First-principles data

Si2GeSn in R3m, Ga substituting for Sn, 1 in 7 by DFT (PBE) → substitution energy -0.39 eV